Simulation summary

With HISS, we obtain for Si on Hf's site near the interface of Hf0.5Zr0.5O2/SiO2 on Si(001) (0.9 Å into the amorphous Hf0.5Zr0.5O2 from interface 2, the first interface of SiO2 with Hf0.5Zr0.5O2, at a site bonded to 6 O, Fermi level at the VBM of Si, against Si and hcp Hf) (remark: one site in one model; not converged with the cell's size; a hybrid's energy for a metal is a doubtful reference; not checked against measurements) a formation energy (charge 0) of 2.18 eV.